DFT results

compound, method, remark, activation energy for migration of the Hf–vacancy pair on Cu sites [eV]
hafnium volume diffusion in crystalline fcc copper, RPBE, the same calculation in r2SCAN missed its lab check, 0.58